Calculated properties

Compound & System & Theory & Remark & Result \\
\hline
OH-terminated amorphous HfO$_2$ (6.7 OH nm⁻²) & Si2H6 adsorbed, A = 1.19 nm² per cell & transition-state theory on ωB97M-V//r2SCAN+rVV10 & not checked against measurements; one patch of a glass that a learned potential made & Arrhenius activation energy of molecular desorption (250 °C) 0.56 eV; log10 of the rate constant of molecular desorption in s⁻¹ (150 °C) 8.5; log10 of the rate constant of molecular desorption in s⁻¹ (250 °C) 9.8; log10 of the rate constant of molecular desorption in s⁻¹ (350 °C) 10.6; log10 of the rate constant of molecular desorption in s⁻¹ (450 °C) 11.2 \\
bare (0001) face of cobalt & reaction [C4H7O]* + Ru(EtCp)2 → EtCp* + [C4H7O]Ru(EtCp)* (Ru(EtCp)2 = bis(ethylcyclopentadienyl)ruthenium) at a full inhibitor layer of butanal (bound by butanal → C4H7O* + ½ H2; 6.1 per nm²), less one molecule per cell,, 1.47 nm² supercell, gas pressure 10 Pa & transition-state theory on rev-vdW-DF2//r2SCAN+rVV10 & not checked against measurements; a structure isn't fully relaxed; from a constrained structure, not a true saddle; the reference layer relaxed to a lower form; with estimated vibrations & log10 of the rate constant of the reaction from the adsorbed state in s⁻¹ (250 °C) -45.3 \\
OH-terminated amorphous Al$_2$O$_3$ (7.2 OH nm⁻²) & bis(acetylacetonato)dioxomolybdenum adsorbed on a full inhibitor layer of acetylacetone (enol) (bound by Hacac + OH* → C5H7O2* + H2O; 3.6 per nm²), less one molecule per cell,, 1.11 nm² supercell, gas pressure 10 Pa & transition-state theory on r2SCAN+rVV10 & not checked against measurements; crowded by its periodic images; one patch of a glass that a learned potential made; the slab has a lower form; with estimated vibrations & log10 of the equilibrium fractional coverage by the intact molecule, ignoring reactions (250 °C) -5.0 \\
bare (111) face of copper & reaction Ru(EtCp)2 → C14H17Ru* + H* (by C-H scission; Ru(EtCp)2 = bis(ethylcyclopentadienyl)ruthenium) at a full inhibitor layer of 1,3-diisopropylimidazol-2-ylidene (bound by IiPr → IiPr*; 1.3 per nm²), A = 1.48 nm² per cell & r2SCAN+rVV10 & - & Bader charge of the reacting Cu atom at the transition state 0.20 e; Bader charge of the reacting C atom at the transition state -0.27 e; Bader charge of the reacting H atom at the transition state -0.08 e \\
bare TiN(100) & reaction [CH3S]* + Mo(CO)6 → [CH3S]Mo(CO)5* + CO at a full inhibitor layer of methanethiol (bound by MeSH → CH3S* + ½ H2; 6.2 per nm²), less one molecule per cell,, 1.78 nm² cell & r2SCAN+rVV10 & - & Bader charge of the reacting S atom at the transition state -0.47 e; Bader charge of the reacting Mo atom at the transition state 1.42 e; Bader charge of the reacting C atom at the transition state 1.15 e \\
W(110) with a (2×1) overlayer of 0.5 ML O in threefold hollow sites & reaction MoCl5 → MoCl4* + Cl* at a full inhibitor layer of aniline (bound by aniline → C6H6N* + ½ H2; 3.5 per nm²), less one molecule per cell,, A = 1.70 nm² per cell & rev-vdW-DF2//r2SCAN+rVV10 & not checked against measurements; a structure isn't fully relaxed; its electronic state is in doubt & reaction energy (from the separated reactants to the adsorbed products) -1.82 eV \\
model ruthenium native oxide, disordered RuO$_2$ on Ru(0001), OH density 3.8 per nm² & dimethylbis(methylcyclopentadienyl)hafnium adsorbed, A = 1.57 nm² per cell & rev-vdW-DF2//r2SCAN+rVV10 & not checked against measurements; its electronic state is in doubt; one patch of a glass that a learned potential made & molecular adsorption energy (negative if bound) -1.08 eV \\
bare Ru(10-10) & reaction Hf(NMe2)4 → Hf(NMe2)3* + NMe2* (Hf(NMe2)4 = tetrakis(dimethylamido)hafnium) at a full inhibitor layer of aniline (bound by aniline → C6H6N* + ½ H2; 3.3 per nm²), 0.92 nm² cell, gas at 10 Pa & transition-state theory on rev-vdW-DF2//r2SCAN+rVV10 & not checked against measurements; crowded by its periodic images; its electronic state is in doubt; r2SCAN+rVV10's magnetism here may be an artefact; the inhibitors move aside, over an unknown barrier; with estimated vibrations & log10 of the rate constant of the reaction from the adsorbed state in s⁻¹ (250 °C) -19.1 \\
clean NiAl(110) & reaction [C4H9S]* + HfCl4 → Cl* + [C4H9S]HfCl3 at a full inhibitor layer of butanethiol (bound by BuSH → C4H9S* + ½ H2; 6.5 per nm²), A = 0.92 nm² per cell & rev-vdW-DF2//r2SCAN+rVV10 & not checked against measurements & reaction energy (from the separated reactants to the adsorbed products) -0.03 eV \\
amorphous Ta2O5 with 4.7 OH per nm², carrying the product of O-H* + Ru(acac)3 → O-Ru(acac)2* + Hacac & H2 adsorbed, 1.27 nm² cell & optB88-vdW//r2SCAN+rVV10 & not checked against measurements; a structure isn't fully relaxed; one patch of a glass that a learned potential made; the slab has a lower form & molecular adsorption energy (negative if bound) -0.63 eV \\
Si$_{0.5}$Ge$_{0.5}$(100) with Si-OH and Ge-H on every dimer, zigzagging between the two sides of the row & reaction O-H* + Hf(NMe2)4 → O-Hf(NMe2)3* + HNMe2 (Hf(NMe2)4 = tetrakis(dimethylamido)hafnium), 1.22 nm² supercell, gas pressure 10 Pa & transition-state theory on ωB97M-V//r2SCAN+rVV10 & r2SCAN+rVV10 missed its lab check on sticking probabilities; an upper limit; no saddle was found; one random arrangement of the alloy & log10 of the reaction probability per collision (250 °C) 0.0 \\
OH-terminated amorphous SiO$_2$ (4.1 OH nm⁻²) & reaction RuCpEt(CO)2 → Ru(C5H5)Et(CO)* + CO (RuCpEt(CO)2 = dicarbonyl(cyclopentadienyl)(ethyl)ruthenium) at a full inhibitor layer of acetic acid (bound by AcOH + OH* → C2H3O2* + H2O; 3.4 per nm²), less one molecule per cell,, A = 1.45 nm² per cell & ωB97M-V//r2SCAN+rVV10 & not checked against measurements; an unconfirmed saddle; one patch of a glass that a learned potential made; the slab has a lower form & transition-state energy (relative to the separated reactants) 1.29 eV; activation barrier (from the adsorbed state) 2.09 eV; shift of the transition-state energy by the inhibitor (inhibited less uninhibited surface, each at its best site) 0.19 eV \\
distorted bare cubic TaN(100) surface & reaction MoO2Br2 → MoOBr2* + O*, A = 1.54 nm² per cell & rev-vdW-DF2//r2SCAN+rVV10 & r2SCAN+rVV10 missed its lab check on barriers; a higher saddle may lie on the way; its electronic state is in doubt; other bonds change too; the ideal slab's distortion is peculiar to this cell; the saddle may be that of another motion & activation barrier (from the adsorbed state) 1.16 eV; transition-state energy (relative to the separated reactants) -4.65 eV \\
H-terminated Ge(100)-(2×1), one H per surface dimer atom & HfCl4 adsorbed, A = 1.28 nm² per cell & r2SCAN+rVV10 & not checked against measurements & molecular adsorption energy (negative if bound) -0.56 eV \\
hydroxylated h-La$_2$O$_3$(0001) with 10.0 OH nm⁻² & reaction O-H* + Ru(EtCp)2 → O-Ru(EtCp)* + EtCpH (Ru(EtCp)2 = bis(ethylcyclopentadienyl)ruthenium) at a full inhibitor layer of aniline (bound by aniline + OH* → C6H6N* + H2O; 3.3 per nm²), A = 1.20 nm² per cell & r2SCAN+rVV10 & not checked against measurements; from a constrained structure, not a true saddle; the slab has a lower form; the surface has many forms, and lower ones may exist & transition-state energy (relative to the separated reactants) 4.99 eV; activation barrier (from the adsorbed state) 5.77 eV; shift of the transition-state energy by the inhibitor (inhibited less uninhibited surface, each at its best site) 3.69 eV \\
OH-terminated a-MoO$_3$ (4.1 OH/nm²) as a model for molybdenum native oxide & reaction Ru(tmm)(CO)3 → Ru(tmm)(CO)2* + CO (Ru(tmm)(CO)3 = tricarbonyl(trimethylenemethane)ruthenium) at a full inhibitor layer of acetic acid (bound by AcOH + OH* → C2H3O2* + H2O; 4.1 per nm²), 1.46 nm² supercell, gas pressure 10 Pa & transition-state theory on rev-vdW-DF2//r2SCAN+rVV10 & not checked against measurements; from a constrained structure, not a true saddle; one patch of a glass that a learned potential made; the reference layer relaxed to a lower form; with estimated vibrations & log10 of the reaction probability per collision (250 °C) -16.4 \\
β-Si3N4(0001) with 6.0 OH and 6.0 NH per nm², carrying the product of O-H* + Ru(cymene)(chd) → O-Ru(cymene)(chd·H)* & H2 adsorbed, A = 1.50 nm² per cell & transition-state theory on ωB97M-V//r2SCAN+rVV10 & not checked against measurements; the slab has a lower form & log10 of the rate constant of molecular desorption in s⁻¹ (150 °C) 12.9; log10 of the rate constant of molecular desorption in s⁻¹ (250 °C) 13.0; log10 of the rate constant of molecular desorption in s⁻¹ (350 °C) 13.0; log10 of the rate constant of molecular desorption in s⁻¹ (450 °C) 13.0 \\
bare (110) face of molybdenum & bis(ethylbenzene)molybdenum adsorbed on a full inhibitor layer of butylphosphonic acid (bound by BuPO3H2 → PC4H10O3* + ½ H2; 5.9 per nm²), less one molecule per cell,, A = 1.54 nm² per cell & r2SCAN+rVV10 & the reference layer relaxed to a lower form & shortest distance from the molecule's H to an inhibitor's H 2.30 Å \\
2×1 reconstruction of Si(100) with one OH and one H coadsorbed on each dimer and OH at the same end of every dimer in a row & reaction Ru(dmbd)(CO)3 → Ru(dmbd)(CO)2* + CO (Ru(dmbd)(CO)3 = tricarbonyl(2,3-dimethylbutadiene)ruthenium), 1.18 nm² supercell, gas pressure 10 Pa & transition-state theory on optB88-vdW//r2SCAN+rVV10 & r2SCAN+rVV10 missed its lab check on sticking probabilities; with estimated vibrations & log10 of the net rate per site in s⁻¹, ignoring competing reactions (150 °C) -11.6; log10 of the net rate per site in s⁻¹, ignoring competing reactions (250 °C) -9.6; log10 of the net rate per site in s⁻¹, ignoring competing reactions (350 °C) -8.2; log10 of the net rate per site in s⁻¹, ignoring competing reactions (450 °C) -7.2 \\